Computed values

With r²SCANh, we obtain for Cd4As2Br3 (Pa-3) (on the r2SCAN+rVV10 structure) a computed bandgap energy of 2.0 eV.